Simulation summary

C10H8BrNO2 (P-1); r2SCAN+rVV10; C24 2.7 GPa; C25 3.4 GPa; C26 -0.2 GPa; C34 -0.4 GPa; C35 -0.8 GPa; C36 1.0 GPa
YbAu₃Ga₇ (R3̄c, #167); DFT (r2SCAN); worst-axis ρ0λ 23.1 ×10⁻¹⁶ Ω m²
1T-SiTe2 (P-3m1); r2SCAN+rVV10; electric field gradient Vzz at Si 0.26 ×10²¹ V/m²; η of the EFG at Si 0.00; electric field gradient Vzz at Te -11.8 ×10²¹ V/m²; η of the EFG at Te 0.00
C₁₀H₁₃NO₄ (P1̄, #2); DFT (r2SCAN); r2SCAN gap without SOC 2.46 eV